First-principles data

* La3Se4 (I-43d): r2SCAN+rVV10 mean Bader effective charge QB of La 1.72 e, mean Bader effective charge QB of Se -1.29 e